DFT results

[PBEsol] Mg₃Sc₄Al in P4/mmm, No. 123, neutral Al-on-Mg antisite defect (Al_Mg) (14-fold site), supercell size: 32 atoms: average DOS within approximately ±0.4 eV of the Fermi level = 0.886 states/eV per atom
[HSEsol] MoSSe in Pmma, No. 51, two-dimensional crystal, 2-layer-thick film: CBM depth below vacuum = 4.02 eV
[HSE06] Ba₂Au₃Sn₄Ge in P4̄m2, No. 115, neutral missing Au atom (V_Au) (4-fold site), supercell size: 30 atoms: average DOS within approximately ±0.4 eV of the Fermi level = 0.356 states/eV per atom
[LDA] Cu₅Zn₄In in P4/mmm, No. 123: average DOS within approximately ±0.4 eV of the Fermi level = 0.221 states/eV per atom
[PET-OMat-S (machine-learned potential)] Ru₄Ag₂CuNi₅ in Cm, No. 8: Hill-averaged shear modulus GH = 52.75 GPa, Hill-averaged Young's modulus = 143.8 GPa, maximum zone-centre phonon frequency ω_max of the modelled cell = 282.6 cm-1, energy relative to the composition-weighted average of Ru₂AgCu₃ and Ru₂AgNi₃ in their Amm2 forms = 8.548 meV per atom, VRH Poisson's ratio = 0.363, speed of sound (longitudinal, polycrystalline) = 4.901 km s⁻¹
[PBEsol] Pd₁₂InSb₃ in P4/mmm, No. 123, neutral In-on-Pd antisite defect (In_Pd) (site 4 of 5), supercell size: 32 atoms: average DOS within approximately ±0.4 eV of the Fermi level = 0.530 states/eV per atom
[r²SCAN+rVV10] WPt in Amm2, No. 38, substitutional Pd impurity at the Pt site (Pd_Pt) (next to 4 Pt and 8 W), sublattice concentration 1/18: average DOS within approximately ±0.4 eV of the Fermi level = 0.550 states/eV per atom
[r2SCAN] Sc₂Mn₃Al in R3̄m, No. 166, neutral Mn-on-Al antisite defect (Mn_Al), supercell size: 24 atoms (remark: doubtful): average outward displacement of the defect's nearest neighbors = -0.021 angstrom, displacement d_max of the most displaced host atom = 0.097 angstrom
[r2SCAN] CuIrS2 in P2/m, (100) surface, 17.7 Å film: surface formation energy = 0.95 J m⁻²
[r2SCAN] tetragonal copper cadmium germanium selenide, substitutional Na impurity at the Ge site (Na_Ge), sublattice concentration 1/4: ΔE_sub = 0.62 eV
[vdW-DF-cx] Mn₄VFeAl₂ in P4/mmm, No. 123 (remark: doubtful): average DOS within approximately ±0.4 eV of the Fermi level = 0.934 states/eV per atom, spin polarization P close to the Fermi level = -28.77 %, largest local magnetic moment (spin contribution) = 1.438 μB
[WC] A15 Nb3Si in Pm-3n, Re substituting for Nb, 1 in 24 (remark: doubtful: it includes the strain energy of another functional's geometry): ΔE_sub = -0.29 eV
[HISS] GaAlSeS in P3̄m1, No. 164, two-dimensional crystal, 1L (remark: doubtful): CBM depth below vacuum = 3.32 eV
[r2SCAN] Ba₄Hf₃S₁₀ in I4/mmm, No. 139: theoretical widest DOS gap near the Fermi level EF = 0.998 eV, theoretical electronic gap between occupied and empty levels = 0.998 eV
[SG4] MgY5Sc4 in P4/mmm, (101) surface, 10.2 Å film (remark: doubtful: it includes the strain energy of another functional's geometry): surface formation energy = 1.18 J m⁻²
[PBEsol] MgAlGaS₂Se₂ in P1, No. 1: directional harmonic mean hole mass ⟨1/mh*⟩⁻¹ = 1.201 mₑ, energy relative to the composition-weighted average of MgGa₂S₂Se₂ and MgAl₂S₂Se₂ in their P1 forms = 0.632 meV per atom